First-principles data

Cu2CaSiTe4 (No. 121) by DFT-PBE (remark: doubtful: it includes the strain energy of another functional's geometry) → formation energy per atom -0.4 eV atom⁻¹
ordered Zr0.5Hf0.5O2 (No. 119) by DFT-PBEsol (remark: doubtful) → birefringence Δn (ne − no) -0.036